{"compound": "VFe5", "space_group": "P4/mmm", "method": "r2SCAN", "saturation magnetic polarisation J_s [T]": 1.74, "spin polarization P at the Fermi energy [%]": -24}
{"compound": "Ir6CrV3", "space_group": "P21/m", "method": "r2SCAN", "enthalpy of formation [eV per atom]": -0.48}